Simulation summary

At the HISS level, an interstitial C atom (C_i) in m-hafnium dioxide (μ_tot(q = +1) = 1 μB, μ_tot(q = 0) = 0 μB) (remark: the host also self-traps holes; such values missed their lab check) shows a photon energy of vertical emission on hole capture at charge 0, if radiative of 2.75 eV and a vertical hole photoionization energy of the defect in charge state +1 of 6.03 eV.